Simulation summary

Compound & Symmetry & Functional & Formation energy from the elements [eV per atom] \\
\hline
InSn$_{2}$Te$_{2}$Se & Imm2 & DFT (r2SCAN) & -0.32 \\